DFT results

## AgZn2InS4 [I-42m]
phonons at Γ and the response to a field (r²SCAN) results
static dielectric constant εs (AMSET input): 9.1
effective polar-optical-phonon (POP) energy: 38 meV

## Mg4Se3S [R3m]
HSE results
magnetic moment per atom: 0.00 Bohr magnetons per atom

## Cs5Bi2Sb2 [C2/m]
r²SCAN+rVV10 results
formation energy per atom: -0.58 eV per atom

## InSn3 [I4/mmm]
r²SCAN results
mass density: 7.23 g/cm3
energy relative to competing phases: 171 meV per atom
cohesive energy: 2.87 eV per atom
electronic DOS g(EF): 0.42 per eV per atom

## MgSn2O3 [Pnma]
r²SCAN's bands fitted to HSE06's (with spin-orbit coupling) results
electronic band gap used (HSE06 hybrid functional, spin-orbit effects included): 1.62 eV

## YSb3S6 [P21/m]
r²SCAN, on the structure from r²SCAN+rVV10 results
electronic contribution to the dielectric constant (r2SCAN): 8.96

## half-Heusler LiMgAs
r²SCAN results
bulk modulus B0: 51 GPa

## MgSb4Se7 [P-3m1], (0001) surface plane
r²SCAN results
γ_surf: 0.04 J/m²

## Cs2GeTe4 [Pnma], temperature: 300
Boltzmann equation in PET-MAD, on a structure that the potential relaxed and DFT didn't results
average lattice thermal conductivity at room temperature from the Boltzmann transport equation with a machine-learned potential: 0.338 W m⁻¹ K⁻¹
maximum directional lattice thermal conductivity κ_lat at room temperature (BTE with MLIP force constants): 0.47 W m⁻¹ K⁻¹
LTC in the most thermally resistive direction at room temperature from the phonon Boltzmann equation with MLIP force constants: 0.24 W m⁻¹ K⁻¹
anisotropy factor κ_lat(max)/κ_lat(min) at room temperature from the BTE with MLIP force constants: 1.99
average lattice thermal conductivity without isotope scattering at room temperature from the Boltzmann transport equation with a machine-learned interatomic potential: 0.34 W m⁻¹ K⁻¹
avg. phonon linewidth/frequency (300 K, BTE, ML potential): 3.64 %

## InAsTe3 [R3m], (01-15) surface
r²SCAN+rVV10 results
γ_surf: 0.29 J/m²

## Cu3W2O9 [Pnma]
r²SCAN+U results
average volume per atom: 14.0 Å³ per atom

## fct FePt
r²SCAN results
width of the energy window where the principal components of Re ε differ in sign: 0.00 eV
C*: 3
color coordinate L*: 82
a*: -3
b* color value (+ yellow, − blue): 1
minimum plasma energy over polarizations: 6.75 eV